DFT results

compound & case & theory & remark & O–H bond length [Å] & O–Hf bond length [Å] & distance from surface O to the bonded Sn atom of the adsorbate [Å] \\
\hline
hydroxyl-covered monoclinic HfO2(-111) with OH densities of 2.3 nm⁻² (terminal) and 2.3 nm⁻² (bridging) & surface O atom (bonded to H and Hf, and to Sn of the adsorbate; 0.1 Å above the adsorbate-free surface's top heavy atom) beside intact adsorbed Sn(NMe2)4, areal coverage of 0.76 per square nanometer & r²SCAN+rVV10 & at best metastable, as a reacted form is lower & 0.96 & 2.11 & 2.36 \\